Calculated properties

unsupported (0001) nanosheet of 6 cation layers taken from the wurtzite polymorph of GaN (P6_3mc), bare surfaces | r2SCAN on r2SCAN+rVV10 geometries (remark: not checked against measurements; unsure, as the film's gap is nearly or fully closed in r2SCAN+rVV10; includes the effect of the field from its faces' net charge) | excess energy per surface area (mean of both faces, relative to the crystal): 3.296 J/m² | energy relative to the bulk wurtzite (P63mc) phase: 602.4 meV per cation
a free-standing (112) film of 8 cation layers cut from tetragonal (P42/nmc) Hf0.5Zr0.5O2, indexed on a 3.6 × 3.6 × 5.2 Å cell, Hf and Zr in alternate planes, at -3% biaxial strain, bare | LDA on r2SCAN+rVV10 geometries (remark: not checked against measurements; the film left that phase as it relaxed, and what it became depends on the search) | excess energy per surface area (mean of both faces, relative to the equally strained crystal): 1.823 J/m² | energy relative to the bulk monoclinic (P21/c) phase without strain: 605.5 meV per cation | magnitude of the difference between its faces' vacuum levels: 0.00 eV
a free-standing (001) film of 6 cation layers cut from tetragonal (P42/nmc) ZrO2, indexed on a 3.6 × 3.6 × 5.2 Å cell, with 1 × (O replaced by 2 F) on each face per 26 Å² cell | one-shot HSE06 on r2SCAN+rVV10 orbitals and geometries (remark: not checked against measurements; the film left that phase as it relaxed, and what it became depends on the search) | excess energy per surface area (mean of both faces, relative to the crystal and free HF and H2O at 0 K): -0.245 J/m² | energy relative to the bulk monoclinic (P21/c) phase and free HF and H2O at 0 K: 30.6 meV per cation | energy change from the bare film (per O replaced by 2 F, taking up HF and giving off H2O, negative if favorable): -2.443 eV
unsupported 2-cation-layer HfO2 (001) slab cleaved from the tetragonal P42/nmc phase, 2 adsorbed H2O per face per 25 Å² surface unit cell, indices based on a 3.6 × 3.6 × 5.2 Å unit cell | r2SCAN+rVV10 (remark: not checked against measurements; the film left that phase as it relaxed, and what it became depends on the search) | excess energy per surface area (mean of both faces, relative to the crystal and free H2O at 0 K): -0.204 J/m² | energy relative to the bulk monoclinic (P21/c) phase and free H2O at 0 K: -34.4 meV per cation
unsupported (0001) nanosheet of 7 cation layers taken from the wurtzite polymorph of AlN (P6_3mc), bare surfaces | LDA on r2SCAN+rVV10 geometries (remark: not checked against measurements; unsure, as the film's gap is nearly or fully closed in r2SCAN+rVV10; includes the effect of the field from its faces' net charge; it may have no barrier to the lower form; only metastable) | excess energy per surface area (mean of both faces, relative to the crystal): 3.756 J/m² | energy relative to the bulk wurtzite (P63mc) phase: 558.0 meV per cation
unsupported (0001) nanosheet of 5 cation layers taken from the wurtzite polymorph of ZnO (P6_3mc), bare, faces named by its polarization as cut | r2SCAN+rVV10 (remark: not checked against measurements; the film left that phase as it relaxed, and what it became depends on the search) | excess energy per surface area (mean of both faces, relative to the crystal): 1.629 J/m² | energy relative to the bulk wurtzite (P63mc) phase: 367.6 meV per cation | vacuum level at the polarization's positive face minus that at its negative face: -0.02 eV